compound	space group	method	remark	result
C16H10CdCl2N10S2	P-1	r2SCAN+rVV10	-	nearest-neighbour C–H distance 1.08 Å; nearest-neighbour C–N distance 1.18 Å; nearest-neighbour C–S distance 1.63 Å; nearest-neighbour C–Cl distance 1.74 Å; nearest-neighbour Cd–N distance 2.30 Å
Al6La4O15	No. 15	r2SCAN meta-GGA	-	electron effective mass for density of states calculations 0.60 m₀; conduction band effective density of states Nc at room temperature 1.2e+19 per cm³; energy of the next conduction band above the lowest one 0.05 eV; hole effective mass mp* 13 m₀; density-of-states mass md* for holes 14 m₀; effective density of states in the valence band at room temperature 1.4e+21 per cm³
La2TlK3O6	No. 12	r2SCAN meta-GGA	-	5d-projected electron count per La site in the occupied bands 1.2; mean energy of the filled lanthanum 5d states measured from the valence band edge -1.53 eV; 4f-projected electron count per La site in the occupied bands 0.2; mean energy of the filled lanthanum 4f states measured from the valence band edge -0.60 eV; 2p-projected electron count per O site in the occupied bands 4.9; mean energy of the filled oxygen 2p states measured from the valence band edge -0.92 eV
Ag5LaBa2S6	No. 12	r2SCAN meta-GGA	-	C46 1.4 GPa
Ra4CaCu2O9C	No. 38	r2SCAN meta-GGA	Its Cu is formally divalent, but has no moment here. Opposed spins weren't tried, and may lie lower and have a far wider gap, so this state and its values may be false	volume per atom 17 Å3/atom
RhRuCaB2	No. 119	r2SCAN meta-GGA	-	partial DOS of Ca 3d states at EF per eV and Ca atom 0.24; partial DOS of Ru 4d states at EF per eV and Ru atom 0.47; partial DOS of Rh 4d states at EF per eV and Rh atom 0.29; partial DOS of B 2p states at EF per eV and B atom 0.22
PtSnS	Pca21	r2SCAN meta-GGA	-	C11 238 GPa; C12 70.8 GPa; C13 67.9 GPa; C22 248 GPa; C23 66.7 GPa; C33 239 GPa
Bi2CuSe4O12	No. 14	r2SCAN meta-GGA	-	E_above_hull 0.0 meV per atom; cohesive energy 3.76 eV/atom; density ρ 5.56 g cm⁻³; heat of formation with spin-orbit effects included -0.927 eV/atom